Computed values

HSE06+D3(BJ) gives a two-dimensional crystal of ordered SnSSe$_{0.5}$Te$_{0.5}$ (Pm) (layer count 1) a theoretical band gap of 0.5 eV.

r²SCAN predicts that LaRuSn$_3$ (100) (I4mm) (9.5 Å thick) has a theoretical band gap of 0.0 eV. In experiments on bulk LaRuSn3 (Pr3Rh4Sn13 type, Pm-3n), the band gap is 0 eV (a metal, no gap).